Computed values

Compound  Method  Si-F distance (reacting bond in the first reactant) [Å]  Si-F Mayer bond order (reacting bond in the first reactant)  Hirshfeld charge on the Si in the first reactant [e]
SiF4 + SiH2 → SiH2FSiF3 (insertion, gas phase)  ωB97X-D3(BJ)  1.57  1.20  0.69